Simulation summary

crystal; space group; system; method; remark; E_form [eV per atom]
PtNi2Rh21; Immm; -; r2SCAN; -; 0.01
Hg4RbK3Cs4Te4; P222; -; HSE06; -; -0.83
NiPd5GeSi2; Amm2; -; MACE-MPA-0 (machine-learned potential); -; -0.59
TaTe3; P21/m; 2D sheet, 1 layer; LDA; -; -0.17
BiSnCuCo; P3m1; -; PBEsol; -; 0.04
Cd3ZnSTe2Se; Pm; -; PBEsol; -; -0.43
BiHfCa2O6; C2/m; -; PBEsol; -; -2.65
Ti3Zr2Hf2N7; R3m; -; SG4; -; -1.85
Al6IrCa; P4/mmm; -; HSE06; doubtful: it includes the strain energy of another functional's geometry; -0.49
Co3FeTi12; C2/m; -; MACE-MPA-0 (machine-learned potential); -; -0.20
BiIn2IrO8; Cmmm; -; optB88-vdW; "not the ground state; doubtful: it includes the strain energy of another functional's geometry"; -1.20
Ni2Co2Pd2Ge3; Amm2; -; SOGGA; -; -0.35